First-principles data

- InGaZnO4 (amorphous, low density, 4.75 g/cm³), O atom (of a hydroxyl; neighbours Ga at 1.93 Å (which has 4 O), Zn at 2.18 Å (4 O); H at 0.975 Å; 0.98 Å from the defect) at interstitial H (charge +1; as a hydroxyl; nearest metals Ga at 2.4 Å, Zn at 2.5 Å, Zn at 2.7 Å, Zn at 2.7 Å and Zn at 3.2 Å): r2SCAN with a full core hole (remark: such values missed their lab check; a learned potential made the glass) O K-edge absorption onset shift relative to the same atom without the defect 1.46 eV, O K-edge XANES centroid shift (same atom, with defect minus without) 0.69 eV